First-principles data

At the TASK on r2SCAN+rVV10 geometries level, (111)-oriented polar orthorhombic ZrO₂ (space group Pca2_1) between short-circuited (0001)-oriented ruthenium electrodes (6 cation planes thick, hcp Ru strained to fit the film, abrupt single-domain model, polarization counted from cubic fluorite, with 1/2 H added for each outermost cation at its top interface, polarized away from the top interface) (remark: not checked against measurements) shows an Ez in the film (+z along the out-of-plane polarization) of 0.7 MV/cm.
According to LDA on r2SCAN+rVV10 geometries, (001)-oriented polar orthorhombic Hf₀.₅Zr₀.₅O₂ (space group Pca2_1) between short-circuited (110)-oriented molybdenum electrodes (8 cation planes thick, ordered alloy, bcc Mo strained to the oxide's in-plane lattice, abrupt single-domain model, P relative to fluorite (cubic), top Mo electrode with its interface plane replaced by Ta, P away from the top interface) (remark: not checked against measurements) has an Ez in the film (+z along the out-of-plane polarization) of 1.0 MV/cm.
According to TASK on r2SCAN+rVV10 geometries, (001)-oriented polar orthorhombic Hf₀.₅Zr₀.₅O₂ (space group Pca2_1) between short-circuited (110)-oriented tungsten electrodes (8 cation planes thick, ordered, bcc W electrode strained to the film, abrupt single-domain, cubic fluorite reference for P, outermost cation plane at the top interface fully replaced by Nb, 1/2 O excess per outermost cation there, P oriented away from the top interface) (remark: not checked against measurements) has an Ez in the film (+z along the out-of-plane polarization) of 1.9 MV/cm.